Simulation summary

[PBE+D3(BJ)] β-Ge3N4 (P63/m, no. 176): energy of formation = -0.08 eV per atom [experimental value: Ge3N4 (phase not stated): formation enthalpy = -65.3 kJ/mol (298 K)]
[PBEsol] BiSb3 (R3m), (11-20) surface, 8.7 Å film: electron affinity = 4.23 eV
[r2SCAN] NbS4W, two-dimensional structure: work function = 6.01 eV
[r2SCAN] monoclinic CSi11 (Cm, no. 8), O_i⁰, Si-rich environment, 36 atoms per supercell: defect formation energy = -3.03 eV